Formula & System & Method & Remark & Result \\
\hline
V_O in a-In-Zn-O (In:Zn = 2:1) & 168-atom supercell, sample 4, E$_{F}$ at the CBM, referenced to ½O$_{2}$ & DD-PBE0 & a learned potential made the glass; not checked against measurements & E$_{form}$ (q = +2, most stable site) 1.78 eV; E$_{form}$ (q = 0, most stable site) 2.48 eV \\
oxygen vacancy (V_O) in amorphous InGaZnO$_{4}$ quenched at 3 K/ps & 168-atom supercell, sample 7, E$_{F}$ at the CBM, referenced to ½O$_{2}$ & HISS & a learned potential made the glass; not checked against measurements & E$_{form}$ (q = +2, most stable site) 3.59 eV; E$_{form}$ (q = 0, most stable site) 2.68 eV \\
a-In-Ga-Zn-O (In:Ga:Zn = 3:2:1) containing an H_i defect & 174-atom supercell, sample 5, E$_{F}$ at the CBM, referenced to ½H$_{2}$ & HSE06 & a learned potential made the glass; not checked against measurements & E$_{form}$ (q = +1, most stable site) -0.88 eV; formation energy of the charge -1 defect at its most stable site, with only hydrides counted in the -1 state 1.02 eV \\
O-vacancy defect in a-In-Ga-Zn-O of metal composition In:Ga:Zn = 2:1:1 (atomic) & 171-atom supercell, sample 5, E$_{F}$ at the CBM, referenced to ½O$_{2}$ & HISS & a learned potential made the glass; not checked against measurements; corrected for the glass's own relaxation & E$_{form}$ (q = +2, most stable site) 3.28 eV \\
an O vacancy in amorphous In-Ga-Zn oxide (In:Ga:Zn = 1:3:6) & 154-atom sample no. 1, Fermi level at the conduction band minimum, against ½O2 & HSE06 & a learned potential made the glass; not checked against measurements & E$_{form}$ (q = +2, most stable site) 2.81 eV; E$_{form}$ (q = 0, most stable site) 2.51 eV \\
amorphous indium zinc oxide (In:Zn = 1:1 in atomic ratio) with interstitial hydrogen & 162-atom supercell, sample 3, E$_{F}$ at the CBM, referenced to ½H$_{2}$ & HSE06 & a learned potential made the glass; not checked against measurements & E$_{form}$ (q = +1, most stable site) -1.35 eV; formation energy of the charge -1 defect at its most stable site, with only hydrides counted in the -1 state 1.25 eV \\
an O vacancy in amorphous In-Ga-Zn oxide (In:Ga:Zn = 4:2:3) & 168-atom sample no. 6, Fermi level at the conduction band minimum, against ½O2 & r2SCAN & a learned potential made the glass; not checked against measurements & E$_{form}$ (q = 0, most stable site) 2.65 eV \\
a-In-Ga-Zn-O (In:Ga:Zn = 1:1:4) containing an H_i defect & 156-atom supercell, sample 1, E$_{F}$ at the CBM, referenced to ½H$_{2}$ & r2SCAN & a learned potential made the glass; not checked against measurements & E$_{form}$ (q = +1, most stable site) -1.09 eV; formation energy of the charge -1 defect at its most stable site, with only hydrides counted in the -1 state 0.96 eV \\
amorphous indium gallium oxide (In:Ga = 1:2 in atomic ratio) with interstitial hydrogen & 180-atom supercell, sample 5, E$_{F}$ at the CBM, referenced to ½H$_{2}$ & HSE06 (relaxed in HSE06) & a learned potential made the glass; not checked against measurements & E$_{form}$ (q = +1, most stable site) -0.72 eV; formation energy of the charge -1 defect at its most stable site, with only hydrides counted in the -1 state 0.54 eV \\
amorphous gallium zinc oxide (Ga:Zn = 2:1 in atomic ratio) with interstitial hydrogen & 168-atom supercell, sample 6, E$_{F}$ at the CBM, referenced to ½H$_{2}$ & HSE06 & a learned potential made the glass; not checked against measurements; includes a lasting rearrangement of the glass & most-stable-site formation energy (charge -1, OH plus two adjacent trapped electrons) 0.06 eV \\
oxygen vacancy (V_O) in a-Ga$_{2}$O$_{3}$ & 180-atom supercell, sample 4, E$_{F}$ at the CBM, referenced to ½O$_{2}$ & HSE06 & a learned potential made the glass; not checked against measurements; corrected for the glass's own relaxation & E$_{form}$ (q = +2, most stable site) 3.67 eV \\
O-vacancy defect in a-In-Ga-Zn-O of metal composition In:Ga:Zn = 2:3:1 (atomic) & 174-atom supercell, sample 8, E$_{F}$ at the CBM, referenced to ½O$_{2}$ & HSE06 (relaxed in HSE06) & a learned potential made the glass; not checked against measurements; corrected for the glass's own relaxation & E$_{form}$ (q = +2, most stable site) 2.29 eV \\
O-vacancy defect in a-In-Ga-Zn-O of metal composition In:Ga:Zn = 3:1:1 (atomic) & 168-atom supercell, sample 6, E$_{F}$ at the CBM, referenced to ½O$_{2}$ & HSE06 (relaxed in HSE06) & a learned potential made the glass; not checked against measurements & E$_{form}$ (q = +2, most stable site) 1.63 eV; E$_{form}$ (q = 0, most stable site) 2.29 eV \\
O-vacancy defect in a-In-Ga-Zn-O of metal composition In:Ga:Zn = 1:1:2 (atomic) & 162-atom supercell, sample 6, E$_{F}$ at the CBM, referenced to ½O$_{2}$ & HSE06 & a learned potential made the glass; not checked against measurements & E$_{form}$ (q = +2, most stable site) 2.72 eV; E$_{form}$ (q = 0, most stable site) 2.65 eV \\
interstitial H in amorphous Ga-Zn oxide (Ga:Zn = 5:1) & 174-atom sample no. 5, Fermi level at the conduction band minimum, against ½H2 & HSE06 & a learned potential made the glass; not checked against measurements & E$_{form}$ (q = +1, most stable site) -0.16 eV; formation energy of the charge -1 defect at its most stable site, with only hydrides counted in the -1 state 0.02 eV; most-stable-site formation energy (charge -1, OH plus two adjacent trapped electrons) -0.16 eV \\
amorphous indium zinc oxide (In:Zn = 1:2 in atomic ratio) with interstitial hydrogen & 156-atom supercell, sample 4, E$_{F}$ at the CBM, referenced to ½H$_{2}$ & DD-PBE0 & a learned potential made the glass; not checked against measurements; includes a lasting rearrangement of the glass & most-stable-site formation energy (charge -1, OH plus two adjacent trapped electrons) 0.07 eV \\
a-In-Ga-Zn-O (In:Ga:Zn = 10:1:1) containing an H_i defect & 177-atom supercell, sample 5, E$_{F}$ at the CBM, referenced to ½H$_{2}$ & DD-PBE0 & a learned potential made the glass; not checked against measurements; includes a lasting rearrangement of the glass & most-stable-site formation energy (charge -1, OH plus two adjacent trapped electrons) -0.01 eV \\
V_O in a-In-Ga-O (In:Ga = 1:1) & sample-averaged, E$_{F}$ = CBM, ½O$_{2}$ reference & r2SCAN & a learned potential made the glass; not checked against measurements & E$_{form}$ (q = +2, most stable site) 1.75 eV; E$_{form}$ (q = 0, most stable site) 2.66 eV \\
oxygen vacancy (V_O) in a-In$_{2}$O$_{3}$ & 180-atom supercell, sample 4, E$_{F}$ at the CBM, referenced to ½O$_{2}$ & r2SCAN & a learned potential made the glass; not checked against measurements & E$_{form}$ (q = +2, most stable site) 1.05 eV \\
interstitial H in amorphous Ga-Zn oxide (Ga:Zn = 1:2) & 156-atom sample no. 6, Fermi level at the conduction band minimum, against ½H2 & HSE06 (relaxed in HSE06) & a learned potential made the glass; not checked against measurements & E$_{form}$ (q = +1, most stable site) -0.53 eV; formation energy of the charge -1 defect at its most stable site, with only hydrides counted in the -1 state -0.19 eV \\
a-In-Ga-Zn-O (In:Ga:Zn = 1:2:1) containing an H_i defect & 171-atom supercell, sample 7, E$_{F}$ at the CBM, referenced to ½H$_{2}$ & DD-PBE0 & a learned potential made the glass; not checked against measurements; includes a lasting rearrangement of the glass & most-stable-site formation energy (charge -1, OH plus two adjacent trapped electrons) -0.10 eV \\
an O vacancy in amorphous In-Ga-Zn oxide (In:Ga:Zn = 2:1:2) & 161-atom sample no. 4, Fermi level at the conduction band minimum, against ½O2 & HSE06 & a learned potential made the glass; not checked against measurements & E$_{form}$ (q = 0, most stable site) 2.18 eV \\
O-vacancy defect in a-In-Ga-Zn-O of metal composition In:Ga:Zn = 5:1:3 (atomic) & 168-atom supercell, sample 2, E$_{F}$ at the CBM, referenced to ½O$_{2}$ & r2SCAN & a learned potential made the glass; not checked against measurements & E$_{form}$ (q = +2, most stable site) 1.34 eV; E$_{form}$ (q = 0, most stable site) 2.52 eV \\
O-vacancy defect in a-In-Ga-Zn-O of metal composition In:Ga:Zn = 5:1:6 (atomic) & 162-atom supercell, sample 6, E$_{F}$ at the CBM, referenced to ½O$_{2}$ & DD-PBE0 & a learned potential made the glass; not checked against measurements & E$_{form}$ (q = +2, most stable site) 2.81 eV; E$_{form}$ (q = 0, most stable site) 2.47 eV \\